With transition-state theory on optB88-vdW//r²SCAN+rVV10, we obtain for Mo(CO)6 adsorbed on a full inhibitor layer of 1-octanethiol (bound by OctSH → C8H17S* + ½ H2; 5.6 per nm²), less one molecule per cell, on clean TiN(100) (1.78 nm² supercell, gas pressure 10 Pa) (remark: not checked against measurements; its electronic state is in doubt; the reference layer relaxed to a lower form; with estimated vibrations) a log₁₀ of the equilibrium fractional surface coverage of the undissociated molecule at 250 °C, reactions excluded of -7.1.